Computed values

Compound  Symmetry  Functional  Bulk modulus (K) [GPa]
silver zinc fluoride AgZn<sub>2</sub>F<sub>5</sub>  Cmcm  r2SCAN meta-GGA  66.7